Simulation summary

We ran r2SCAN on BaSrNiH4 in Cmcm and found that its mixing energy relative to Sr₂NiH₄ and Ba₂NiH₄ in the I4/mmm structure is 7.718 meV per atom.